DFT results

r²SCAN-D4/SMD//B3LYP-D4 predicts that the aqueous cleavage of the Si-C bond of Si(OH)F2-CH3 (a cluster model of a low-k organosilicate) by NH2O⁻ (3 further explicit waters, etchant at 1 mol/L, associative path) (remark: this method missed its lab check) has a free energy of activation ΔG_act (25 °C, max. rise from reactants or any prior minimum, even off-path) of 108.4 kJ mol⁻¹ and a log10 of the per-bond transition state theory rate in s⁻¹ at 25 °C in 1 M etchant of -6.2.

r2SCAN meta-GGA predicts that a dangling bond on a Si atom bonded to three N, with H added, near the interface of Si3N4 on the polar orientations of Al0.25Ga0.75N (amorphous Si3N4 on Al0.25Ga0.75N(000-1) (N face), interface no. 2, 5.1 Å from the interface into the Si3N4) (remark: one site in one model; a lower structure may be missing; not checked against measurements) has a passivation energy referenced to molecular H2 (negative = exothermic, E_F at mid-gap of Al0.25Ga0.75N) of -1.69 eV.

r2SCAN meta-GGA gives O_i near the SiO2/Al0.25Ga0.75N interfaces (polar faces of Al0.25Ga0.75N) (5.1 Å into the Al0.25Ga0.75N from interface 2, the N face, (000-1), of Al0.25Ga0.75N against SiO2, bonded to 2 Al + 2 Ga at charge +2, bonded to 3 Al at charge -2) (remark: one site in one model; shallow levels aren't counted; includes a wider rearrangement of the stack; the defect moves or rebonds away from this site) a stable charge state at the VBM of Al0.25Ga0.75N of 2 e and a q (E_F at Al0.25Ga0.75N CBM) of -2 e.

transition-state theory with Eckart tunneling on PBE0-D3(BJ)//ωB97X-D3(BJ) predicts that the oxidative addition of Cl2 at the Rh centre of Rh(Me-amd)(CO)2 in the gas phase to yield Rh(Me-amd)Cl2(CO)2 (Me-amd: N,N'-dimethylacetamidinate) (remark: the same calculation in ωB97M-V missed its lab check on rates; spin-contaminated; may be far slower at low pressure) has a log10 rate constant (cm3 molecule-1 s-1, 100 °C, high-P limit) of -17.7, a log10 rate constant (cm3 molecule-1 s-1, 200 °C, high-P limit) of -16.8, a log10 rate constant (cm3 molecule-1 s-1, 300 °C, high-P limit) of -16.2 and a log10 rate constant (cm3 molecule-1 s-1, 400 °C, high-P limit) of -15.8.

rev-vdW-DF2 predicts that Cu(P(CH3)3) adsorbed on Al-terminated θ-CuAl2(001) precovered with 10.9 Al per nm² (A = 1.83 nm²) (remark: this method missed its lab check on clean surfaces; the clean surface's cell may differ in width) has an E_ads − E_ads(clean surface), positive if weaker of -0.47 eV.

HSE06+rVV10 on r²SCAN+rVV10 geometries predicts that single Re atom on suspended single-layer 1T-HfS2 with one V_S in the top face (remark: not checked against measurements) has a penetration barrier from above, relative to the landing site of 1.74 eV and an activation energy for passing through the sheet from below, starting from the landing site of 2.21 eV.

PBEsol ΔSCF on r²SCAN+rVV10 geometries gives an O atom (bonded to C, and to 3 Mo of the surface) of intact adsorbed 2,2,6,6-tetramethyl-3,5-heptanedione (enol) on bare Mo(110) slab (areal coverage of 0.65 per square nanometer) (remark: its lab check passed, but had no case like this) an O 1s binding energy (referenced to the Fermi level, calibrated to one measured line) of 531.76 eV.

HSE06 hybrid DFT predicts that the Bi–Se complex (BiSi–SeSi) in c-Si (charge 0, spin 1/2, about C3v symmetry, nucleus: Si with 4 Si at 2.36 Å, 4.45 Å from the atom with the most spin, mean of 3 alike) (remark: probably depends on the cell's size; the isotropic part lacks core polarization) has a ²⁹Si principal hyperfine coupling constant (smallest in magnitude) of -13.2 MHz, a ²⁹Si hyperfine parameter A_2 (principal values ordered by magnitude) of -13.4 MHz and a ²⁹Si A-tensor eigenvalue of greatest magnitude of -13.6 MHz.